Calculated properties

r2SCAN on HSE06 geometries predicts that substitutional fluorine on the nitrogen site paired with substitutional arsenic on the nitrogen site in α-gallium nitride (charge +1, spin 1/2, about C1 symmetry, nucleus: Ga with 2 N at 1.92 Å and 1 As at 2.28 Å, with the most spin) (remark: this charge is never the stable one; the isotropic part lacks core polarization; in a test radical the isotropic part was over 25% off the all-electron value) has a ⁶⁹Ga isotropic hyperfine coupling of 1321 MHz and a ⁶⁹Ga anisotropic hyperfine parameter b (A∥ = a + 2b) of 84.9 MHz.